Computed values

Within rev-vdW-DF2, a single Cu adatom on 4H-SiC(0001), with one H on each top Si atom (unreacted with the surface) (remark: the same calculation in r2SCAN+rVV10 missed its lab check) is found to have an energy released on adsorbing a free atom from vacuum (positive if exothermic) of 0.50 eV.
Within ωB97M-V/SMD//B3LYP-D4, TS3 of the aqueous Si(NH2)2(OH)-NHSiH3 + HCl reaction (Si–N cleavage, cluster model of SiN_x) (3 further explicit waters, etchant at 1 mol/L, its parts already together, associative path; at this point: Si-Cl forms) is found to have a Wiberg bond order between the central Si and the leaving N of 0.41, an IAO-derived charge of the silicon center of 1.71 e, a q_IAO(leaving N) of -0.93 e and a Wiberg bond index of the forming Si–Cl bond of 0.26.
the metathesis reaction Ta(CH3)3Cl2 + BH3 → TaH(CH3)3Cl + BH2Cl in the gas phase was studied in collision-limit rate theory on ωB97M-V//ωB97X-D3(BJ) (remark: not checked against measurements; no saddle was found, and the real rate may be far lower), where its log10 of the upper-bound bimolecular rate constant in cm³/(molecule·s) at 100 °C (high-pressure limit) equals -19.5, its log10 of the upper-bound bimolecular rate constant in cm³/(molecule·s) at 200 °C (high-pressure limit) equals -16.9, its log10 of the upper-bound bimolecular rate constant in cm³/(molecule·s) at 300 °C (high-pressure limit) equals -15.3 and its log10 of the upper-bound bimolecular rate constant in cm³/(molecule·s) at 400 °C (high-pressure limit) equals -14.1.
Within HSE06 hybrid DFT, an N atom (bonded to 1 Al at 1.91 Å and 3 Ga at 1.95 to 2.11 Å; 3.1 Å from the defect's centre; 6.2 Å into the Al0.25Ga0.75N from the interface at the N face (000-1) of Al0.25Ga0.75N) at an N vacancy (charge -1; 6.1 Å into the Al0.25Ga0.75N from the interface at the N face (000-1) of Al0.25Ga0.75N) in a stack of Al2O3 on (0001)-oriented Al0.25Ga0.75N (remark: one small model of the interface; the glass has partly ordered) is found to have a ground-state IAO charge of N of -0.89 e.
An O atom (bonded to 2 Ga and 1 Zn; 3.75 Å from the defect) at interstitial H (charge -1; as H on metal; nearest metals In at 1.7 Å, Ga at 3.1 Å, Ga at 3.5 Å, Zn at 3.7 Å and Ga at 3.7 Å) in amorphous InGaZnO4 of low density (5.24 g/cm³) was studied in r2SCAN meta-GGA (remark: not checked against measurements; a learned potential made the glass; usually not the lowest form at this charge; without the cell's charged background, about 0.2 eV higher per unit of positive charge; with the core hole its sign may differ), where its initial-state ΔBE(O 1s) vs. the O mean in the defect-free film equals -0.34 eV and its defect-induced initial-state shift in the O 1s binding energy of the same atom equals 0.03 eV.
Within rev-vdW-DF2 on r2SCAN+rVV10 geometries, one H2 molecule in low-density a-SiO2 (site of lowest insertion energy in one supercell, nearest atom of the unperturbed glass 3.14 Å from its center, tightest contact H–O 2.87 Å) (remark: not checked against measurements; the glass is a bond-switching model) is found to have an energy of solution from the gas phase (negative if energetically favourable) of -0.11 eV.
Within RPBE//r2SCAN+rVV10, the reaction NH2(surface) + 1/2 F2(g) → F(surface) + 1/2 N2(g) + H2(g) on slab of AlN(0001) passivated with NH2 on ¾ of its uppermost Al atoms and NH3 on the remaining ¼, after one-for-one replacement of NH2 by F to a coverage of 1.0 F/nm² (1.00 nm² surface cell) (remark: not checked against measurements; the polar slab has an unscreened field) is found to have a mean energy of reaction for building up this coverage from zero of -3.82 eV.
The reaction O-H* + ZrCl4 → O-ZrCl3* + HCl (first ligand exchange) on hydroxylated wurtzite ZnO(10-10), with 3.0 terminal OH, 3.0 bridging OH and 3.0 H2O per nm² (1.34 nm² cell) was studied in HSE06-D3(BJ)//r2SCAN+rVV10 (remark: not checked against measurements), where its ΔE_rxn from the separated reactants to the separated products, at the most favourable site found equals -1.18 eV.
gaseous Rh(Me-amd)(CO) (name: carbonyl(N,N'-dimethylacetamidinato)rhodium) was studied in ωB97M-V//ωB97X-D3(BJ) (remark: not checked against measurements; spin-contaminated; lacks the spin-orbit correction), where its vertical electron detachment energy of the anion equals 1.66 eV.
Within ωB97M-V/SMD//B3LYP-D4, the second transition state in the aqueous cleavage of the Si-N bond of Si(OH)3-NH2 (a cluster model of silicon nitride) by H2PO4⁻ (3 further explicit waters, etchant at 1 mol/L, associative path; at this point: Si-N breaks) is found to have a Wiberg bond order between the central Si and the leaving N of 0.15, an IAO-derived charge of the silicon center of 1.91 e and a q_IAO(leaving N) of -0.83 e.
The reaction [C4H9S]* + HfI4 → I* + [C4H9S]HfI3 at a full inhibitor layer of butanethiol (bound by BuSH + OH* → C4H9S* + H2O; 3.3 per nm²) on amorphous HfO2 with 6.7×10¹⁴ OH/cm² (10 Pa gas pressure, 1.19 nm² cell) was studied in transition-state theory on ωB97M-V//r2SCAN+rVV10 (remark: not checked against measurements; from a constrained structure, not a true saddle; in the adsorbed product the ligand only bridges to the surface; one patch of a glass that a learned potential made; with estimated vibrations), where its log10 of the net turnover frequency in s⁻¹ at 150 °C, neglecting competing reactions equals 3.4, its log10 of the net turnover frequency in s⁻¹ at 250 °C, neglecting competing reactions equals 3.9 and its log10 of the net turnover frequency in s⁻¹ at 350 °C, neglecting competing reactions equals 3.9.
Within PBE0-D3(BJ)//ωB97X-D3(BJ), the gas-phase dissociation SnCl3(OMe) → SnCl3 + OCH3 (remark: not checked against measurements) is found to have a ΔE_diss(0 K) of 2.82 eV.
The reaction AlMe3 → AlMe2* + Me* (AlMe3 = trimethylaluminium) at a full inhibitor layer of butanethiol (bound by BuSH → C4H9S* + ½ H2; 5.7 per nm²), less one molecule per cell, on bare Ru(0001) surface (10 Pa gas pressure, 1.57 nm² cell) was studied in transition-state theory on r2SCAN+rVV10 (remark: not checked against measurements; from a constrained structure, not a true saddle; the top may be a constrained point on the way into the layer; with estimated vibrations), where its log10 A (s⁻¹), reaction from the adsorbed state, 250 °C equals 12.1 and its log10 of the rate constant from the adsorbed state in s⁻¹ at 250 °C equals 10.8.
Within ωB97M-V//PBE0-D3(BJ), the gas-phase reaction Ga(OiPr) → Ga(OH) + propene (remark: not checked against measurements) is found to have a ΔrH(298 K) of 55.6 kJ/mol, a ΔG_rxn at 298 K and 1 bar of 8 kJ/mol, a ΔG_rxn at 500 K and 1 bar of -26 kJ/mol and a ΔG_rxn at 700 K and 1 bar of -61 kJ/mol.
Within DD-RSH-CAM, B on the Zr site in triclinic ordered Hf0.5Zr0.5O2 (P-1, #2) (ordered alloy) (remark: this method missed its lab check) is found to have a charge-state transition level (3+/0) referenced to the VBM of 1.70 eV, a charge-state transition level (3+/0) under the CBM of 4.82 eV, a charge-state transition level (0/1−) referenced to the VBM of 1.74 eV and a charge-state transition level (0/1−) under the CBM of 4.78 eV.
Within transition-state theory on r2SCAN+rVV10, the reaction O-H* + Hf(NMe2)4 → O-Hf(NMe2)3* + HNMe2 (Hf(NMe2)4 = tetrakis(dimethylamido)hafnium) at a full inhibitor layer of aniline (bound by aniline + OH* → C6H6N* + H2O; 2.7 per nm²) on amorphous MoO3 with 4.1 OH per nm² (a model of molybdenum's native oxide) (1.46 nm² cell, gas at 10 Pa) (remark: not checked against measurements; a structure isn't fully relaxed; from a constrained structure, not a true saddle; its electronic state is in doubt; one patch of a glass that a learned potential made; with estimated vibrations) is found to have an Arrhenius activation energy Ea with the adsorbed state as initial state, T = 250 °C of 1.18 eV, a log10 A (s⁻¹), reaction from the adsorbed state, 250 °C of 13.1, a log10 of the rate constant from the adsorbed state in s⁻¹ at 250 °C of 1.7, a log10 of the reverse rate constant in s⁻¹ at 250 °C of -6.0 and a lg of the reactive collision probability at the surface at 250 °C of -1.4.
an N vacancy in the near-interface region of Si3N4 on polar-face Al0.25Ga0.75N (a-Si3N4/Al0.25Ga0.75N(000-1) N-face, interface 2, 4.0 Å into the a-Si3N4, site bonded to 3 Si) was studied in TASK (remark: one site in one model; a metastable level in HSE06; the same calculation in HSE06 missed its lab check), where its ε(+2/+1) − E_VBM, Al0.25Ga0.75N equals 1.01 eV and its ε(+1/0) − E_VBM, Al0.25Ga0.75N equals 3.66 eV.
Within r2SCAN + spin-orbit coupling + Boltzmann transport with a constant mean free path, hexagonal Pb3AgZr5 (P6_3/mcm, #193) (r²SCAN geometry) (remark: not checked against measurements) is found to have a transverse orbital magnetoresistance Δρ/ρ at Bλ = 100 T nm (averaged over three axes) of 4.3 %, a transverse orbital magnetoresistance Δρ/ρ at Bλ = 1000 T nm (averaged over three axes) of 93 %, a longitudinal orbital magnetoresistance Δρ/ρ at Bℓ = 100 T nm, averaged over three axes of 2.0 % and a longitudinal orbital magnetoresistance Δρ/ρ at Bℓ = 1000 T nm, averaged over three axes of 33 %.
Within r2SCAN on r2SCAN+rVV10 geometries, one Ne atom in trigonally bonded (sp²) a-BN (at the migration bottleneck of one glass model, inside a ring with 8 B and 8 N members, centred 2.15 Å from the nearest atom before gas insertion, tightest contact 2.33 Å from guest Ne to host N) (remark: not checked against measurements; the glass is a bond-switching model) is found to have an energy barrier for permeation from the gas phase to the highest saddle point on the most favourable path through the glass of 0.75 eV and an activation energy for diffusion, from the most stable site to the top of the easiest path through the glass of 0.76 eV.
Within HSE06-D3//r2SCAN+rVV10, Hf(NEtMe)4 adsorbed on amorphous Al2O3 with 7.2 OH per nm² (coverage 0.45 per nm², reacted: HfC12H33N4 (with H from the surface, on O)) (remark: not checked against measurements; one small patch, and a learned potential made the glass; the surface is metastable, as it has a lower form; other products may be lower) is found to have an E_ads for reactive adsorption from the gas phase (negative if exothermic) of -2.58 eV.
CH2N* on Ni(111) was studied in optB88-vdW//rev-vdW-DF2 (remark: the same calculation in rev-vdW-DF2 missed its lab check), where its formation energy taking CH4(g), NH3(g) and H2(g) as reference states equals 1.06 eV.
Within rev-vdW-DF2, the sublimation 1/2 Al2(C7H13N2)2(Me)4(s) → AlC9H19N2(g) (C7H13N2 has SMILES CC(C)[N-]C1=NCCC1) (molecular solid, space group: P21/c, formula units per primitive cell: 2) (remark: this method missed its lab check on differences between like compounds; this functional's sublimation energies depend on the pseudopotentials) is found to have an E_sub (no ZPE or thermal corrections) of 127.3 kJ/mol and a latent heat of sublimation at 298 K of 120.2 kJ/mol.
BI3* on Mo(110) was studied in rev-vdW-DF2 (remark: this method missed its lab check; some starts fell apart, so it may be short-lived), where its Ead (negative = bound) equals -1.53 eV and its formation energy taking HI(g), BH3(g) and H2(g) as reference states equals -3.22 eV.
Within r2SCAN+rVV10, the reaction Ru(EtCp)2 → C14H17Ru* + H* (by C-H scission; Ru(EtCp)2 = bis(ethylcyclopentadienyl)ruthenium) at a full inhibitor layer of acetylacetone (enol) (bound by Hacac → C5H7O2* + ½ H2; 2.7 per nm²) on bare Co(0001) (1.47 nm² cell) (remark: the inhibitors move aside, over an unknown barrier) is found to have an atoms-in-molecules (AIM) charge of the reacting Co atom at the transition state of 0.20 e, an atoms-in-molecules (AIM) charge of the reacting C atom at the transition state of -0.22 e and an atoms-in-molecules (AIM) charge of the reacting H atom at the transition state of -0.17 e.
Within PBEsol (partly with r2SCAN force constants) + T-matrix and Boltzmann transport, substitutional Ta in c-silicon (defect conc. 1E20/cm3, q = -1, 2 unpaired e⁻, excl. free-carrier scattering) (remark: the same calculation in r2SCAN missed its lab check on dopants that give free carriers; leaves out scattering by the defect's spin or reorientation; from a small supercell, whose images affect the defect strongly) is found to have a lattice thermal conductivity reduction at room temperature of 66 % and an additional thermal resistivity at room temperature of 15 m K/kW.
C out-diffusion at the Al/Sc-terminated Al3Sc(111) surface (θ_C = 1.1 nm⁻², IS: lowest subsurface minimum at depth ≤ 2.15 Å, FS: lowest on-surface minimum) was studied in r2SCAN+rVV10 + harmonic transition-state theory on rescaled rev-vdW-DF2 geometries and vibrations (remark: not checked against measurements), where its common logarithm of the first-order rate constant (s⁻¹) at 200 °C equals -0.5, its common logarithm of the first-order rate constant (s⁻¹) at 300 °C equals 1.9 and its common logarithm of the first-order rate constant (s⁻¹) at 400 °C equals 3.6.
Within r2SCAN-D4//ωB97X-D3(BJ), gaseous TaMe (name: methyltantalum) is found to have an E_elec(S = 2) − E_elec(S = 1) of -0.01 eV.
Within r2SCAN ΔSCF on r2SCAN+rVV10 geometries, an F atom (bonded to C; one of 3 alike) of gaseous trifluoroacetic acid (CF3COOH) (in the isolated-molecule limit) is found to have a F 1s binding energy (referenced to the vacuum level, calibrated to one measured line) of 694.57 eV, a F 1s binding energy shift relative to F bonded to H in gas-phase HF of 0.26 eV, a F 1s CLS in the initial-state approximation, relative to F bonded to H in isolated HF molecules of 1.64 eV and a F 1s core-level shift minus its initial-state part, relative to F bonded to H in gas-phase HF of -1.38 eV.
Within rev-vdW-DF2//r2SCAN+rVV10, acetylacetone (enol) adsorbed on non-crystalline RuO2 skin on Ru(0001) carrying 3.8 OH groups per nm² (native oxide of ruthenium, modelled) (1.57 nm² supercell) (remark: not checked against measurements; its electronic state is in doubt; one patch of a glass that a learned potential made) is found to have an adsorption energy for molecular (undissociated) adsorption, negative if favorable of -0.98 eV.
Within RPBE on r2SCAN+rVV10 geometries, one Na atom on a free-standing trigonal-prismatic (1H) MoS2 monolayer lacking one S atom in the upper face and the S atom directly beneath it (remark: the same calculation in r2SCAN+rVV10 missed its lab check) is found to have a maximum binding energy over all sites, relative to the free atom (positive = bound) of 1.89 eV, a transition-state energy relative to the isolated atom, for passage through the sheet of 4.63 eV, an energy at the most stable site relative to an adatom on the pristine sheet of -1.02 eV and a transition-state energy of through-layer migration, adatom on the pristine layer as reference of 5.50 eV.
gaseous Rh(MeCp) (name: (methylcyclopentadienyl)rhodium) was studied in B2GP-PLYP-D3(BJ)//ωB97X-D3(BJ) (remark: not checked against measurements; spin-contaminated), where its first vertical ionization energy equals 6.54 eV.
A C atom (in C4H10AlO; bonded to 3 H and Al) of reacted AlMe2(OiPr) (split into C4H10AlO (on Rh) and CH3 (on Rh)) on bare Rh(111) (coverage 1.01 per nm²) was studied in RPBE ΔSCF on r2SCAN+rVV10 geometries (remark: not checked against measurements; other products may be lower), where its C 1s binding energy shift relative to C bonded to 3 H and Al in gas-phase dimethylaluminum isopropoxide, after adding the work function of the adsorbate-free surface equals -1.15 eV.